DFT results

Calculations on SnGeTe₂ (space group Cmcm, no. 63) with mBEEF yield a density of states within about 0.4 eV of the Fermi level of 0.261 states/eV per atom.
With vdW-DF2, we obtain for the Zn₅Au (101̄0) surface (space group P6̄2m, no. 189) (8.2 Å thick film) a work function of 4.37 eV.
With rev-vdW-DF2, we obtain for BaSrBiCl (space group Cm) (remark: doubtful) a mean electron mass of 0.18 electron masses.
With r²SCAN, we obtain for the (001) surface of Ag2In (space group Cmcm) (7.2 Å film) a work function of 4.33 eV.